Computed values

ωB97M-V/SMD//B3LYP-D4 with no outer waters run on reaction [In(NH₃)(H₂O)₅]³⁺ + NH₃ ⇌ [In(NH₃)₂(H₂O)₄]³⁺ + H₂O in aqueous solution (remark: this method missed its lab check; the method's mean absolute error on like measurements is 8.1 log units) finished: log10 of the association constant at 25 °C = 6.1, standard reaction free energy ΔG° at 25 °C = -34.9 kJ mol⁻¹
r2SCAN+rVV10 run on amorphous SiO₂ surface with 4.1 OH groups per square nanometer, reaction O-H* + Si2H6 → O-SiH2(SiH3)* + H2 (first ligand exchange), 1.45 nm² supercell (remark: one patch of a glass that a learned potential made) finished: lower bound on the imaginary barrier frequency ω‡ = 919 cm⁻¹
PBE0-D4//rev-vdW-DF2 run on gaseous Ta4Cl16F4 in the saturated vapor over solid Ta4Cl16F4, molecular crystal, space group I-4, 1 formula unit per primitive cell (remark: the same calculation in rev-vdW-DF2 missed its lab check on differences between like compounds; melting and decomposition are ignored) finished: equilibrium mole fraction at the temperature corresponding to a vapor pressure of 1 mmHg = 0.00021
r2SCAN+rVV10 with PBEsol's Born charges and ε∞ run on TiO₂ (anatase, 8 f.u. cell, 1 Hf in place of Ti), (101) film at -2% biaxial strain, space group Cm, the ideal anatase cell's axes, single domain at 0 K and fixed strain (remark: this method missed its lab check) finished: smallest principal value of the zero-frequency dielectric tensor = 22.0, intermediate principal value of the static permittivity tensor = 42.4, largest principal zero-frequency dielectric constant = 65.0
r2SCAN-D4//ωB97X-D3(BJ) run on gas-phase dissociation Pt(CO)2(SMe2) → Pt(CO)(SMe2) + CO (remark: not checked against measurements) finished: dissociation energy at 0 K = 1.17 eV
r2SCAN+rVV10//rev-vdW-DF2 run on Co/Si-terminated CoSi₂(110) with an adlayer of Cl atoms, surface cell area 1.21 nm² (remark: not checked against measurements) finished: adsorbate formation energy averaged over the layer, 0.8 nm⁻², with the chemical potential set by Cl₂(g) = -2.21 eV, adsorbate formation energy averaged over the layer, 3.3 nm⁻², with the chemical potential set by Cl₂(g) = -2.23 eV, adsorbate formation energy averaged over the layer, 4.9 nm⁻², with the chemical potential set by Cl₂(g) = -2.25 eV, adsorbate formation energy averaged over the layer, 6.6 nm⁻², with the chemical potential set by Cl₂(g) = -2.24 eV, adsorbate formation energy averaged over the layer, 8.2 nm⁻², with the chemical potential set by Cl₂(g) = -2.20 eV, adsorbate formation energy averaged over the layer, 9.9 nm⁻², with the chemical potential set by Cl₂(g) = -2.17 eV
HSEsol run on α-alumina (space group R-3c, rhombohedral), Mg_Al, lowest formation energy configuration for each q (remark: the supercell may bias an open shell's anisotropy; not checked against measurements) finished: lowest principal value of the force dipole tensor at defect charge q = 0 (positive when it dilates the crystal) = 5.5 eV, P_2 (q = 0), elastic dipole tensor eigenvalue with P_1 ≤ P_2 ≤ P_3 (positive for expansion) = 9.6 eV, largest eigenvalue of the defect force-dipole tensor at charge 0 (positive when the defect expands the lattice) = 10.3 eV
HSE06-D3//r2SCAN+rVV10 run on adsorption structure of N₂ on bare, non-hydroxylated m-ZrO₂(-111), molecular adsorption, coverage 0.75 nm⁻² finished: E_slab+ads − E_slab − E_ads,free = -0.35 eV
ωB97M-V/SMD//B3LYP-D4 run on oxidation of Si(OH)₃-SiH₃ (a cluster analogue of silicon) at its Si-Si linkage by H₂O₂ plus NH₃ in aqueous media, stepwise oxidation mechanism, with 3 additional explicit waters, etchant as a preformed complex at 1 M (remark: this method missed its lab check) finished: electronic energy of the reactant complex relative to the isolated reactants = -51.8 kJ mol⁻¹, relative electronic energy of TS1 (Si–O bond forming, separated reactants = 0) = -25.3 kJ mol⁻¹, relative electronic energy of the adduct intermediate (separated reactants set to zero) = -48.5 kJ mol⁻¹, electronic energy of the second transition state relative to the separated reactants (Si-O forms, Si-Si breaks, O-O breaks and H transfer) = -15.1 kJ/mol, electronic energy change from the isolated reactants to the product complex = -602.3 kJ mol⁻¹
DFT-r2SCAN run on amorphous InGaZnO4 of low density (4.75 g/cm³), O atom (bonded to 2 In and 1 Ga; 3.94 Å from the defect) at interstitial H (charge +1; as a hydroxyl; nearest metals In at 2.6 Å, In at 2.6 Å, Ga at 2.8 Å, Zn at 3.4 Å and In at 3.5 Å) (remark: such values missed their lab check; a learned potential made the glass) finished: ¹⁷O quadrupolar coupling constant C_Q = 5.03 MHz, quadrupolar asymmetry parameter η_Q = 0.37
B2GP-PLYP-D3(BJ)//ωB97X-D3(BJ) run on Pt(OH) + O⁺ + 2e⁻ channel in the electron ionization of gas-phase PtO(OH) (remark: not checked against measurements; spin-contaminated) finished: thermochemical threshold at 0 K = 17.91 eV
DFT-HSE06 run on H interstitial at SiO₂/4H-SiC interfaces on the two polar faces, 1.6 Å into the amorphous SiO2 from interface 1, the Si face, (0001), of 4H-SiC against SiO2, bonded to 1 O at charge +1, bonded to 1 Si at charge -1 (remark: one site in one model; a metastable level; the H stays a proton, with its electrons on the stack's own atoms; its depth differs with its charge; this method missed its lab check; includes rebonding) finished: configuration coordinate displacement ΔQ for the 0/-1 transition = 5.9 amu^½ Å
DFT-HSE06 run on normal Al-O bond near the interface of a-Al₂O₃ on a-InGaZn₄O₇, 1.3 Å into the amorphous Al2O3 from interface 2, total charge 0, reaction: among the atoms of Al-O + HF, a step that breaks Ga-O, In-O, Zn-F, Zn-O, O-Al, O-H, Al-O and Al-O and forms In-O, Zn-O, O-Al, O-H, O-Al, Al-O, Al-F and Al-F (remark: one path at one site in one model; a more direct path may be much lower; more than one step, with one saddle converged; not checked against measurements) finished: apparent activation energy relative to the separated neutral site and gas-phase HF = 1.82 eV
detailed balance with unit sticking on rev-vdW-DF2 run on Cu(hfac)(cod) adsorbed on Cu(111), cod: 1,5-cyclooctadiene, hfac: hexafluoroacetylacetonate (remark: this method missed its lab check on binding energies; some starts fell apart, so it may be short-lived) finished: log₁₀ of the desorption rate coefficient in s⁻¹ at 200 °C = 7.6, log₁₀ of the desorption rate coefficient in s⁻¹ at 300 °C = 9.3, log₁₀ of the desorption rate coefficient in s⁻¹ at 400 °C = 10.6
DFT-HSE06 run on cubic In₄AsP₃ (space group P-43m, cubic), Ruᵢ, ordered alloy (remark: a lower state may be missing; this method missed its lab check on levels) finished: 0–0 transition energy for hole capture starting from charge state 0 = 0.75 eV, structural relaxation energy after a defect of charge 0 captures a hole = 0.28 eV, average vibrational quantum for hole capture by a center of charge 0 = 15 meV, lower limit of the Huang-Rhys parameter for hole capture at q = 0 = 18.4, classical barrier for nonradiative hole capture in charge state 0 = 0.20 eV, emission peak energy for radiative hole capture in charge state 0 = 0.47 eV
r2SCAN+rVV10 run on Ir(111)-(2×2) with 0.25 ML of O in fcc sites, surface Ir atom (bonded to 9 Ir, and to C of the adsorbate; 1.1 Å below the adsorbate-free surface's top heavy atom; one of 2 alike) beside reacted InMe3 (split into CH3In (on Ir) and 2 × CH3 (on Ir)), surface concentration Γ = 0.98 nm⁻² (remark: other products may be lower) finished: min. Ir-Ir bond distance = 2.70 Å, max. Ir-Ir bond distance = 2.77 Å, Ir–C bond length to the adsorbate = 2.11 Å
DFT-r2SCAN run on S segregant at the O-terminated Mo(110)/SiO₂(0001) coincidence interface (SiO₂ as α-quartz), 1 solute per 1.19 nm², 17:6 surface unit cell match, twist angle 4.7°, SiO₂ strain -0.9% and -4.3% (remark: not checked against measurements; an idealized interface, with no sites tried inside the SiO2; the partner has distorted) finished: segregation energy at the preferred site with respect to the substitutional position in bulk Mo (negative = exothermic) = -2.63 eV
CCSD(T)//ωB97X-D3(BJ) run on gas-phase DEA channel IrI(CO) + e⁻ → IrI⁻ + CO (remark: not checked against measurements; a ground state's spin is unsure) finished: thermochemical threshold at 0 K = 0.30 eV
r2SCAN+rVV10 run on half-OH, half-H terminated Si(100)-(2×1) surface (one of each per dimer, every OH on the same side of the row) with Cl in place of 2.5 OH per nm², reaction OH(surface) + 1/2 Cl2(g) → Cl(surface) + 1/2 O2(g) + 1/2 H2(g), 1.18 nm² surface cell (remark: this method missed its lab check on metals) finished: avg. reaction energy, zero to current coverage = 1.33 eV
r2SCAN+rVV10 in VASP run on Ta ad-cluster of 4 atoms on Al(111), lowest-lying isomer found, unreacted with the support (remark: this method missed its lab check; rests on an intact structure that is metastable against reacting with the surface) finished: energy released per atom on forming the adsorbed cluster from free gas-phase atoms (positive if exothermic) = 6.14 eV
PBEsol on r2SCAN geometries run on hexagonal tantalum nitride (space group P-6m2, hexagonal), Co solute, chemical-potential range limited by precipitation of the pure elements or by vacancies forming spontaneously, without other compounds as competing phases (remark: the same calculation in r2SCAN missed its lab check; this route is in doubt) finished: equilibrium E_a for N-vacancy-assisted diffusion from the ground-state site, Ta-rich = 6.19 eV, Q (V_N mechanism, equilibrium, N-rich, from the most stable site) = 14.20 eV
ωB97M-V/SMD//B3LYP-D4 run on the aqueous cleavage of the Si-C bond of Si(OH)3-CH2OH (a cluster model of a low-k film, as made or after a plasma) by F⁻, 3 further explicit waters, etchant at 1 mol/L, associative path (remark: this method missed its lab check) finished: electronic energy of the reactant complex relative to the isolated reactants = -65.6 kJ mol⁻¹, relative electronic energy of TS1 (Si–F bond forming, separated reactants = 0) = -48.2 kJ mol⁻¹, relative electronic energy of the adduct intermediate (separated reactants set to zero) = -58.5 kJ mol⁻¹, ΔE(TS2, Si–C cleavage + H transfer) vs. separated reactants = 66.6 kJ mol⁻¹, electronic energy change from the isolated reactants to the product complex = -163.2 kJ mol⁻¹
scalar-relativistic MP2 run on two-atom system of uncharged V and Sb in free space, head-on impact, CM-frame energies, lowest electronic state obtained (remark: not checked against measurements) finished: apsis of the collision at 1000 eV = 0.611 Å, apsis of the collision at 3000 eV = 0.428 Å
r2SCAN-D4//ωB97X-D3(BJ) run on gaseous SiF3(OSiMe3), name: trifluoro(trimethylsiloxy)silane (remark: not checked against measurements; the ion is at best metastable; a dipole-bound anion wouldn't show in this basis) finished: EA (adiabatic) = -0.51 eV
optB88-vdW//rev-vdW-DF2 run on the reaction CH3* + O* → CH2* + OH* on Pt(111) (remark: not checked against measurements) finished: energy change of the surface reaction, each species adsorbed on its own = 0.19 eV
r2SCAN+rVV10 run on Y,Ti-codoped t-Hf₀.₅Zr₀.₅O₂ (P42/nmc) with 12.5% Y and 6.25% Ti on the cation sublattice and 3.12% of O sites vacant for charge compensation, σ = 0, single SQS configuration, Hf₁₃Zr₁₃Y₄Ti₂O₆₂ (remark: the tetragonal cell is distorted, and is tetragonal only on average) finished: effective coordination number around Y = 7.4, average first-shell bond length of Y = 2.307 Å, effective coordination number around Hf = 6.8, average first-shell bond length of Hf = 2.141 Å, effective coordination number around Zr = 6.5, average first-shell bond length of Zr = 2.144 Å
PBEsol on HSE06 geometries run on aluminum nitride, (V_Al + Hᵢ) complex, charge state 0, S = 1, approximately Cs symmetry finished: total net spin on aluminum atoms = 0.04 electrons, total net spin on hydrogen atoms = 0.01 electrons, total net spin on nitrogen atoms = 1.94 electrons
r2SCAN+rVV10 run on clean GaN(10-10), reaction In(CH3)3(g) → In(CH3)2* + CH3* (dissociative adsorption; In(CH3)2 goes to the N atom and CH3 to the Ga atom) at two bonded surface atoms (bare Ga and bare N), 1.32 nm² cell (remark: not checked against measurements) finished: adsorption energy before reaction, E(adsorbed) − E(separated) = -1.82 eV, energy of the product relative to the separated reactants = -2.67 eV
PBEsol ΔSCF on HSE06 geometries run on SiO₂-on-silicon system with (110) substrate orientation, Si atom (bonded to 1 O at 1.68 Å and 3 Si at 2.30 to 2.33 Å; 3.9 Å from the defect's centre; 1.1 Å into the Si from the interface) at a Si vacancy (charge -1; spin moment 1 μB; 1.0 Å into the Si from the interface) in a stack (remark: atoms' shifts narrowly missed their lab check; one small model of the interface; the mean of any spin-split line; the frozen core made Si's shifts 12% too large in test molecules) finished: BE(Si 2p) − mean BE(Si 2p inside defect-free Si) = 0.16 eV
B3LYP-D4/C-PCM run on aqueous cleavage of the Si-O bond of Si((CH2)3NH2)(OH)2-OSiH3 (a cluster model of a low-k film or a silane's monolayer) by HF, 3 additional explicit water molecules, 1 M etchant, associative mechanism (remark: this method missed its lab check) finished: Gibbs free energy increase at 25 °C between the two points that define the ωB97M-V barrier = 68.4 kJ mol⁻¹
DFT-r2SCAN run on AlN (wurtzite), Zn content 16.7% and V content 8.33% of cation sites, stress-free, one Al₃₆Zn₈V₄N₄₈ SQS, most favourable unconstrained ferroelectric reversal path identified in a cell of 48 f.u. (remark: not checked against measurements) finished: ferroelectric switching barrier = 85.4 meV per formula unit
LDA on rescaled PBEsol geometries run on cubic molybdenum (space group Im-3m, cubic), (7 7 -2) face, miscut from (110), without reconstruction (remark: not checked against measurements) finished: surface energy γ = 3.44 J/m2